Computed values

AgIn0.733Sc0.267O2 (R-3m), disordered solid solution | r2SCAN meta-GGA | mean separation between nearest-neighbor indium and oxygen atoms: 2.18 Å | mean separation between nearest-neighbor scandium and oxygen atoms: 2.13 Å